Simulation summary

Ag2PdS2O8(010) surface (P-1) (terminated by O over AgSO, from the bulk band edges) was studied in r2SCAN, where its valence band maximum below the vacuum level equals 7.26 eV.

Al_Sn in SnBiSbO6 (P312) was studied in r2SCAN with HSE06 band edges (remark: further charges may be stable), where its number of unpaired spins in charge state 0 equals 1 and its number of unpaired spins in charge state -1 equals 0.00.